Computed values

| Compound | Space group | System | Theory | DOS near E_F (about ±0.4 eV) [states/eV per atom] | E_strain [meV per atom] | Mean biaxial stress (tension positive) [GPa] |
|---|---|---|---|---|---|---|
| W2Ir4CuNi | P4/nmm | under biaxial strain of +1.5% in the (001) plane | PBEsol | 0.669 | 7.240 | 5.518 |